## otherwise H-terminated Si(001)-2×1, band of the bend of GeH bonded to Ge and Si (the lower in wavenumber of 2 such; one mode per cell) at the reacting site after the step GeH3* → GeH* + H2(g) (at the two atoms of one dimer (Ge-GeH3 and Ge-H)), computational cell 2.4 nm² in area
GGA-PBEsol results
remark: the product may have lower forms
harmonic frequency: 473 1/cm